Simulation summary

- Pd2O3 (C2/m): r²SCAN ratio of bulk modulus to shear modulus 2.92, longitudinal acoustic velocity 5.88 km s⁻¹, shear sound velocity 2.85 km s⁻¹, average elastic wave velocity v_m 3.21 km s⁻¹, characteristic Debye temperature Θ 425 K, minimal lattice thermal conductivity (k_min) 1.3 W/m·K
- Cs2RbBAs2 (C2/c): r2SCAN+rVV10 ratio of bulk modulus to shear modulus 2.36, longitudinal acoustic velocity 2.60 km s⁻¹, shear sound velocity 1.35 km s⁻¹, average elastic wave velocity v_m 1.51 km s⁻¹, characteristic Debye temperature Θ 135 K, minimal lattice thermal conductivity (k_min) 0.27 W/m·K
- MnAlGe (Pnma): r²SCAN ratio of bulk modulus to shear modulus 1.00, longitudinal acoustic velocity 5.28 km s⁻¹, shear sound velocity 3.46 km s⁻¹, average elastic wave velocity v_m 3.79 km s⁻¹, characteristic Debye temperature Θ 463 K, minimal lattice thermal conductivity (k_min) 1.1 W/m·K
- V2TaTi2B6 (Cmmm): r²SCAN (remark: metallic, and in good metals electrons carry most of the heat) ratio of bulk modulus to shear modulus 1.15, longitudinal acoustic velocity 9.06 km s⁻¹, shear sound velocity 5.76 km s⁻¹, average elastic wave velocity v_m 6.33 km s⁻¹, characteristic Debye temperature Θ 888 K, minimal lattice thermal conductivity (k_min) 2.5 W/m·K